DFT results

MgCdZnO3(11-20) slab [P3m1, #156], 4.6 Å thin film
functional: GGA-PBEsol
ionization potential: 5.46 eV

2H-Si0.5Ge0.5
functional: PET-OMAD-S (machine-learned potential)
shear modulus (Hill average): 47.14 GPa
Young's modulus (Hill average): 117.4 GPa
elastic constant C11: 143.6 GPa
elastic constant C12: 50.17 GPa
elastic constant C13: 34.60 GPa
elastic constant C33: 166.8 GPa

ordered W0.5Mo0.5SSe [Pm, #6], freestanding sheet, 1-layer slab
functional: PBE+D3(BJ)
ionization potential: 5.41 eV

In2AlP2As [P3m1], (11-20) surface, 8.3 Å film
functional: HSEsol
calculated band gap: 1.99 eV

PtPdSi2 [Pmc21, #26], substitutional Bi impurity at the Si site (next to 4 Pd, 2 Pt and 2 Si), on 1 of 16 sublattice sites
functional: rev-vdW-DF2
remark: doubtful: it includes the strain energy of another functional's geometry
substitution energy: 2.30 eV

ZnS [P3m1, #156], substitutional Ga impurity at the Zn site, on 1 of 18 sublattice sites
functional: GGA-PBE
lattice constant a: 3.864 Å
lattice constant c: 6.337 Å
mean distance from the doped site to its 4 nearest neighbours: 2.487 Å
change in volume per atom: 1.389 %

NiZnAl4 [I422], (100) surface, 9.1 Å film
functional: r²SCAN
work function: 4.21 eV

MnPd2Li(110) slab [Fm-3m, #225], 6.4 Å thin film
functional: GGA-PBEsol
work function: 4.32 eV

SnSi5(010) slab [Imm2, #44], 11.9 Å layer with hydrogen surface passivation
functional: LDA
ionization potential: 4.35 eV

ordered BaHf0.5Zr0.5O3 [P4/mmm, #123], neutral O vacancy (next to 2 Zr), periodic cell with 30 atoms
functional: GGA-PBE
mean outward shift of the defect site's first shell of neighbours: 0.020 Å
largest shift of a host atom: 0.062 Å

w-BN [P63mc], (11-20) surface, 6.4 Å film
functional: HSE06@PBE
ionization potential: 7.29 eV

NbOI2 [P1, #1], neutral Nb vacancy, periodic cell with 32 atoms
functional: PBE+D3(BJ)
mean outward shift of the defect site's first shell of neighbours: 0.126 Å
largest shift of a host atom: 0.465 Å

ordered Ge0.4Si0.6 [Cm, #8]
functional: GGA-PBE
calculated widest gap near the Fermi level: 0.543 eV
calculated gap between filled and empty levels: 0.543 eV

CdZn5O6 [P3m1], Mg substituting for Zn (site 3 of 5), 5% Mg
functional: PBE+D3(BJ)
calculated widest gap near the Fermi level: 0.313 eV
calculated gap between filled and empty levels: 0.313 eV

Al3As2Sb(11-20) slab [P3m1, #156], 6.2 Å thin film
functional: vdW-DF2
calculated band gap: 0.30 eV

Mo4Se5S3 [Cm], sheet, 2 layers
functional: LDA
remark: doubtful
electron affinity: 4.19 eV